Simulation summary

HSE gives Fe on Mg's site in MgZnSe2 (R3m) a transition level above valence band (+1/0) of 0.63 eV and a transition level below conduction band (+1/0) of 2.13 eV.
r²SCAN+rVV10 predicts that the (001) surface of Ba2Cd2Sb3 (C2/m) (ending in Ba over Sb) has an outer atoms move out from slab middle (Ba) of -0.18 Å.
r²SCAN with HSE06 band edges predicts that sulfur on the fluorine site in F2Sr2Te (I4/mmm) (growth conditions giving the lowest defect formation energy) (remark: further charges may be stable) has a formation energy with Fermi level at valence band top (charge 0) of 2.21 eV and a formation energy with Fermi level at valence band top (charge -1) of 2.71 eV.
r²SCAN with HSE06 band edges gives hydrogen at an interstitial site in ordered CuIn0.5Ga0.5S2 (I-4) a zero phonon line (hole capture at charge -1) of 1.05 eV, a relaxation energy (hole capture at charge -1) of 0.42 eV, a mean phonon energy (hole capture at charge -1) of 21 meV, a lower bound on the Huang Rhys factor (hole capture at charge -1) of 19.7, a classical barrier to nonradiative capture (hole capture at charge -1) of 0.24 eV and an emission peak if radiative (hole capture at charge -1) of 0.64 eV.
r²SCAN gives a neutral chromium vacancy in CrRh3 (Pm-3m) (Cr-rich conditions) a unrelaxed formation energy of 2.37 eV and a change of net moment of 2.8 μB.
r²SCAN with HSE06 band edges gives lithium on the zinc site in Be2Se3Zn (Cc) a transition level above valence band (0/-1) of 0.10 eV and a transition level below conduction band (0/-1) of 3.43 eV.
r²SCAN gives the RbCON4H(011) surface (P-1) (terminated by N over N and N) an outer atoms move out from slab middle (N) of -0.26 Å.
HSE gives the ordered ZnSiSb0.5As1.5(001) surface (C2) (terminated by a half-occupied layer of Sb over Zn, from the bulk band edges) an ionization potential of 4.8 eV.